Computed values

Compound; System; Theory; Remark; Result
bare copper(111); "reaction [C5H4N]* + Hf(NEtMe)4 → NEtMe* + [C5H4N]Hf(NEtMe)3* (Hf(NEtMe)4 = tetrakis(ethylmethylamido)hafnium) at a full inhibitor layer of pyridine (bound by pyridine → C5H4N* + ½ H2; 4.7 per nm²), 1.48 nm² cell, gas at 10 Pa"; transition-state theory on rev-vdW-DF2//r2SCAN+rVV10; "not checked against measurements; a surface atom is drawn up, over an unknown barrier; from a constrained structure, not a true saddle; the final products' energy is unknown; with estimated vibrations"; "log10 of the net rate per site in s⁻¹, ignoring competing reactions (150 °C) -41.5; log10 of the net rate per site in s⁻¹, ignoring competing reactions (250 °C) -34.4; log10 of the net rate per site in s⁻¹, ignoring competing reactions (350 °C) -29.5"
a-TiO2 (4.1 OH/nm²); "reaction O-[C4H12NSi]* + Ru(EtCp)2 → O-Ru(EtCp)* + [C4H12NSi]EtCp* (Ru(EtCp)2 = bis(ethylcyclopentadienyl)ruthenium) at a full inhibitor layer of bis(dimethylamino)dimethylsilane (bound by SiMe2(NMe2)2 + H* → SiC4H12N* + C2H7N; 2.0 per nm²), less one molecule per cell,, 1.46 nm² cell, gas at 10 Pa"; transition-state theory on r2SCAN+rVV10; "not checked against measurements; an unconfirmed saddle; one patch of a glass that a learned potential made; the product can fall back, so it assumes a further step that takes 1 s; with estimated vibrations"; "log10 of the net rate per site in s⁻¹, ignoring competing reactions (150 °C) -38.7; log10 of the net rate per site in s⁻¹, ignoring competing reactions (250 °C) -34.1; log10 of the net rate per site in s⁻¹, ignoring competing reactions (350 °C) -31.0"
amorphous SiO2 with a methylated surface, used as a model of SiOCH, having 2.8 Si-CH3 and 1.4 OH per square nanometer; "reaction [C4H9O3P]H* + Ru(EtCp)(dmpd) → [C4H9O3P]Ru(EtCp)* + Hdmpd (Ru(EtCp)(dmpd) = (2,4-dimethylpentadienyl)(ethylcyclopentadienyl)ruthenium) at a full inhibitor layer of butylphosphonic acid (bound by BuPO3H2 + OH* → PC4H10O3* + H2O; 0.7 per nm²), 1.45 nm² cell, gas at 10 Pa"; transition-state theory on HSE06-D3(BJ)//r2SCAN+rVV10; "not checked against measurements; from a constrained structure, not a true saddle; one patch of a glass that a learned potential made; the slab may have a lower form; the top may be a constrained point on the way into the layer; with estimated vibrations"; "log10 of the net rate per site in s⁻¹, ignoring competing reactions (150 °C) -11.9; log10 of the net rate per site in s⁻¹, ignoring competing reactions (250 °C) -9.9; log10 of the net rate per site in s⁻¹, ignoring competing reactions (350 °C) -8.5"
pristine TiN(100); "reaction [C2H3O2]* + Mo(cht)(CO)3 → [C2H3O2]Mo(cht)(CO)2* + CO (Mo(cht)(CO)3 = tricarbonyl(cycloheptatriene)molybdenum) at a full inhibitor layer of acetic acid (bound by AcOH → C2H3O2* + ½ H2; 5.6 per nm²), 1.78 nm² cell, gas at 10 Pa"; transition-state theory on optB88-vdW//r2SCAN+rVV10; "not checked against measurements; from a constrained structure, not a true saddle; the final products' energy is unknown; with estimated vibrations"; "log10 of the net rate per site in s⁻¹, ignoring competing reactions (150 °C) -48.6; log10 of the net rate per site in s⁻¹, ignoring competing reactions (250 °C) -39.9; log10 of the net rate per site in s⁻¹, ignoring competing reactions (350 °C) -34.0"
amorphous Al2O3 with 7.2 OH per nm²; "reaction [C6H5N]H* + MoCp2H2 → [C6H5N]MoH(C5H5)2* + H2 (MoCp2H2 = bis(cyclopentadienyl)dihydridomolybdenum) at a full inhibitor layer of aniline (bound by aniline + OH* → C6H6N* + H2O; 4.5 per nm²), 1.11 nm² cell, gas at 10 Pa"; transition-state theory on rev-vdW-DF2//r2SCAN+rVV10; "not checked against measurements; from a constrained structure, not a true saddle; one patch of a glass that a learned potential made; the final products' energy is unknown; the slab has a lower form; with estimated vibrations"; "log10 of the net rate per site in s⁻¹, ignoring competing reactions (150 °C) -71.7; log10 of the net rate per site in s⁻¹, ignoring competing reactions (250 °C) -58.2; log10 of the net rate per site in s⁻¹, ignoring competing reactions (350 °C) -49.0"
amorphous Si3N4 with 4.3×10¹⁴ cm⁻² NH2 and 4.3×10¹⁴ cm⁻² NH; "reaction [C5H9O2]* + Ru(tmm)(CO)3 → [C5H9O2]Ru(tmm)(CO)2* + CO (Ru(tmm)(CO)3 = tricarbonyl(trimethylenemethane)ruthenium) at a full inhibitor layer of pivalic acid (bound by tBuCOOH + NH2* → C5H9O2* + NH3; 3.4 per nm²), less one molecule per cell,, 1.16 nm² cell, gas at 10 Pa"; transition-state theory on ωB97M-V//r2SCAN+rVV10; "not checked against measurements; its edge-sharing tetrahedra may be unusually reactive; one patch of a glass that a learned potential made; the slab has a lower form; with estimated vibrations"; "log10 of the net rate per site in s⁻¹, ignoring competing reactions (150 °C) -11.6; log10 of the net rate per site in s⁻¹, ignoring competing reactions (250 °C) -9.5; log10 of the net rate per site in s⁻¹, ignoring competing reactions (350 °C) -8.0"
bare ruthenium(0001); "reaction RuO4 → RuO4* (between the inhibitors) at a full inhibitor layer of butanethiol (bound by BuSH → C4H9S* + ½ H2; 5.7 per nm²), 1.57 nm² cell, gas at 10 Pa"; transition-state theory on r2SCAN+rVV10; "not checked against measurements; each molecule is taken to wait as the bound ion; from a constrained structure, not a true saddle; the adsorbed precursor is ionized, so this holds only at about one per cell; the inhibitors move aside, over an unknown barrier; the top may be a constrained point on the way into the layer; with estimated vibrations"; "log10 of the net rate per site in s⁻¹, ignoring competing reactions (150 °C) -5.0; log10 of the net rate per site in s⁻¹, ignoring competing reactions (250 °C) -2.3; log10 of the net rate per site in s⁻¹, ignoring competing reactions (350 °C) -1.7"
bare tungsten(110); "reaction Hf(NEtMe)4 → Hf(NEtMe)3* + NEtMe* (Hf(NEtMe)4 = tetrakis(ethylmethylamido)hafnium) at a full inhibitor layer of ethanol (bound by EtOH → C2H5O* + ½ H2; 6.7 per nm²), less one molecule per cell,, 1.48 nm² cell, gas at 10 Pa"; transition-state theory on r2SCAN+rVV10; "not checked against measurements; a higher saddle may lie on the way; a product has no bond to the surface, and might desorb; from a constrained structure, not a true saddle; the product can fall back, so it assumes a further step that takes 1 s; the reference layer relaxed to a lower form; with estimated vibrations"; "log10 of the net rate per site in s⁻¹, ignoring competing reactions (150 °C) -39.1; log10 of the net rate per site in s⁻¹, ignoring competing reactions (250 °C) -33.4; log10 of the net rate per site in s⁻¹, ignoring competing reactions (350 °C) -31.1"
a-HfO2 (6.7 OH/nm²); "reaction Hf(NMe2)4 → HfC8H24N4(H)* (in which the surface's O-H bond parts, with what it took from the surface in brackets; Hf(NMe2)4 = tetrakis(dimethylamido)hafnium) at a full inhibitor layer of 1,3-dimethylimidazol-2-ylidene (bound by IMe + H* → C5H9N2*; 0.8 per nm²), 1.19 nm² cell, gas at 10 Pa"; transition-state theory on rev-vdW-DF2//r2SCAN+rVV10; "not checked against measurements; crowded by its periodic images; one patch of a glass that a learned potential made; other bonds change too; the product can fall back, so it assumes a further step that takes 1 s; with estimated vibrations"; "log10 of the net rate per site in s⁻¹, ignoring competing reactions (150 °C) 2.8; log10 of the net rate per site in s⁻¹, ignoring competing reactions (250 °C) -1.7; log10 of the net rate per site in s⁻¹, ignoring competing reactions (350 °C) -4.7"
amorphous WO3 with 4.1 OH per nm² (a model of tungsten's native oxide); "reaction MoCl5 → MoCl4* + Cl* at a full inhibitor layer of butylphosphonic acid (bound by BuPO3H2 + OH* → PC4H10O3* + H2O; 1.4 per nm²), 1.46 nm² cell, gas at 10 Pa"; transition-state theory on HSE06-D3(BJ)//r2SCAN+rVV10; "not checked against measurements; from a constrained structure, not a true saddle; in the adsorbed product the ligand only bridges to the surface; one patch of a glass that a learned potential made; the product can fall back, so it assumes a further step that takes 1 s; with estimated vibrations"; "log10 of the net rate per site in s⁻¹, ignoring competing reactions (250 °C) -6.3; log10 of the net rate per site in s⁻¹, ignoring competing reactions (400 °C) -7.9; log10 of the net rate per site in s⁻¹, ignoring competing reactions (550 °C) -8.9"
bare molybdenum(110); "reaction MoO2Cl2 → MoO2Cl* + Cl* at a full inhibitor layer of bis(dimethylamino)dimethylsilane (bound by SiMe2(NMe2)2 → SiC6H17N2* + ½ H2; 2.0 per nm²), less one molecule per cell,, 1.54 nm² cell, gas at 10 Pa"; transition-state theory on optB88-vdW//r2SCAN+rVV10; "not checked against measurements; an upper limit; with estimated vibrations"; "log10 of the net rate per site in s⁻¹, ignoring competing reactions (250 °C) 4.2; log10 of the net rate per site in s⁻¹, ignoring competing reactions (400 °C) 4.2; log10 of the net rate per site in s⁻¹, ignoring competing reactions (550 °C) 4.1"